Compound & Case & Theory & Remark & O 1s XPS binding energy shift (initial-state approximation) referenced to the mean of all O sites in the defect-free film [eV] & Initial-state O 1s core-level binding energy shift relative to the same atom in the defect-free structure [eV] \\
\hline
InGaZnO4 in the amorphous phase & O atom (bonded to 1 In and 3 Zn; 2.42 Å from the defect) at an O vacancy (charge +2; the missing O was bonded to 2 Ga and 1 Zn; nearest metals Ga at 1.6 Å, Zn at 1.9 Å, Zn at 2.5 Å, Ga at 2.8 Å and Zn at 3.1 Å) & DFT-r2SCAN & not checked against measurements; a learned potential made the glass; includes a lasting rearrangement of the glass; without the cell's charged background, about 0.2 eV higher per unit of positive charge; with the core hole its sign may differ & 0.18 & 0.50 \\